Computed values

compound, symmetry, system, theory, remark, a_iso(⁷³Ge) [MHz], ⁷³Ge dipolar hyperfine constant T (A∥ = a_iso + 2T) [MHz]
diamond-cubic Ge, -, "interstitial vanadium atom, at the measured lattice, charge +1, spin 2, about Td symmetry, nucleus: Ge with 4 Ge at 2.45 Å, 6.33 Å from the atom with the most spin, mean of 24 alike", PBEsol on HSE06 geometries, not a gapped ground state in this method; the isotropic part lacks core polarization, -1.71, -0.03
rutile GeO2, -, "Sc substituting for Ge (Sc_Ge), charge 0, spin 1/2, about Cs symmetry, nucleus: Ge with 6 O at 1.88 to 1.91 Å, 4.32 Å from the atom with the most spin, mean of 2 alike", PBEsol on HSE06 geometries, the isotropic part lacks core polarization, 1.41, -0.02
α-Al2O3, R-3c, "Ge on Al's site next to Ge on Al's site, charge +1, spin 1/2, about C3 symmetry, nucleus: Ge with 6 O at 1.87 to 1.94 Å, part of the defect, 2.84 Å from the atom with the most spin", r2SCAN on HSE06 geometries, this charge is never the stable one; the isotropic part lacks core polarization, 0.38, -0.12
zincblende SiGe, F-43m, "Fe substituting for Si (Fe_Si), an ordered alloy, charge 0, spin 2, about C3v symmetry, nucleus: Ge with 3 Si at 2.39 to 2.40 Å and 1 Fe at 2.47 Å, 2.47 Å from the atom with the most spin", DD-PBE0 on HSE06 geometries, the isotropic part lacks core polarization, 0.49, 0.73